1. subsurface H interstitial in TiSi(210) (Si/Ti termination), axes b < c < a, the most weakly bound atom of an adsorbed layer of 10.3 H atoms/nm² (10 per cell), with the others left on the surface, most stable site up to 2.15 Å deep: r²SCAN+rVV10 on rescaled rev-vdW-DF2 geometries (remark: the same calculation in rev-vdW-DF2 missed its lab check on pure metals) energy relative to H on the surface 0.00 eV